gaseous C4H2, name: butadiyne by G0W0@ωB97X-D3(BJ)//ωB97X-D3(BJ) (remark: not checked against measurements) → binding energy of occupied level 5 (counted from the highest, with levels of like energy grouped) 20.6 eV, binding energy of occupied level 6 (counted from the highest, with levels of like energy grouped) 24.2 eV, binding energy of occupied level 7 (counted from the highest, with levels of like energy grouped) 25.6 eV